DFT results

Formula  Symmetry  Case  Functional  Result
PtPdSi$_2$  No. 26  (010) surface, film thickness 6.0 Å  GGA-PBEsol  D(E) averaged from about 0.2 eV below to about 0.2 eV above E$_F$ 0.471 states/eV per atom
In$_2$GaAsP$_2$  No. 9  -  r²SCAN  direction-averaged hole mass m$_h$ (harmonic mean) 0.189 m0